## Re diffusing along the Rh(111)/TiN(111) CSL interface (Ti termination), matched at 16:13 surface cells, rotated by 13.9°, TiN strained by -0.4% and -0.4%
r²SCAN results
remark: this method missed its lab check; an idealized interface; metastable, as the host can rebuild around the defect; not relaxed in its magnetic state
ΔE<sub>seg</sub> (reference: most stable solute site in bulk Rh, negative = segregation favored): 0.24 eV

## Mg diffusion along the symmetrical [1-10] tilt boundary (Σ = 3, (112) boundary plane) in face-centred cubic Rh
PBEsol results
remark: the same calculation in r2SCAN missed its lab check
ΔE<sub>seg</sub> (reference: most stable solute site in bulk Rh, negative = segregation favored): -0.23 eV

## Cu interface diffusion at the Rh(111) ∥ α-Al<sub>2</sub>O<sub>3</sub>(0001) CSL interface (Al-terminated), matched at 3:1 surface cells, rotated by 30°, Al2O3 strained by -2.2% and -2.2%
r²SCAN results
remark: this method missed its lab check; an idealized interface; the cell's two interfaces act on each other across the thin layer
ΔE<sub>seg</sub> (reference: most stable solute site in bulk Rh, negative = segregation favored): -0.25 eV